Simulation summary

crystal & symmetry & functional & C33 [GPa] & C44 [GPa] & ν_VRH & hardness (Vickers, empirical estimate) [GPa] \\
\hline
Al2NP & R3m & DFT (LDA) & 281.4 & 51.09 & 0.313 & 7.590 \\